Calculated properties

K3RbCd4Cl12 (#229) by DFT-PBE -> m_e* 0.25 m₀
Ga2Al2SiO8 (#12) by DFT-PBEsol -> m_e* 0.34 m₀
WTeMo2O12 (Cm) by LAK -> m_e* 0.59 m₀
Mg6S4TeSe (#143) by PBE+D3(BJ) -> m_e* 0.23 m₀
HfZrGe2O8 (P2) by DFT-PBE -> m_e* 0.63 m₀
InGaO3 (#161) by DFT (LDA) -> m_e* 0.16 m₀
RbAuIBr2 (#2) by MS2 (remark: doubtful: the gap is so narrow that the bands may be inverted) -> m_e* 0.11 m₀
LuNbO4 (#4) by DFT-PBEsol -> m_e* 1.97 m₀